Simulation summary

At the r2SCAN+D3(BJ) level, C6FI2N3O6 in C2 shows a calculated E<sub>g</sub> of 1.95 eV.
According to HSE06, Sr<sub>2</sub>FeAsO<sub>6</sub> in I4/m (moments aligned ferromagnetically) has a calculated E<sub>g</sub> of 2.54 eV.
According to HSE06, Y<sub>5</sub>ScNi<sub>2</sub>Zn<sub>4</sub> in C2/m ((001) biaxial strain, ε<sub>∥</sub> = +3%, ε<sub>⊥</sub> = 0) has a calculated E<sub>g</sub> of 0.00 eV.
At the DSH level, ZrNBr in R-3m shows a calculated E<sub>g</sub> of 2.97 eV.